[r²SCAN] IrRh₉Fe₂ in P4/mmm: C11 = 398 GPa, C12 = 198 GPa, C13 = 193 GPa, C33 = 384 GPa, C44 = 177 GPa, C66 = 177 GPa
[r²SCAN] ZnZr₂ in Cmcm: C44 = 21.6 GPa, C55 = 48.2 GPa, C66 = 59.2 GPa
[r²SCAN] Ir₂CoNb in Amm2: C44 = 158 GPa, C55 = 124 GPa, C66 = 136 GPa
[r2SCAN+rVV10] Zr₂SeS₃ in Pmn2₁: C44 = 6.6 GPa, C55 = 6.5 GPa, C66 = 52.4 GPa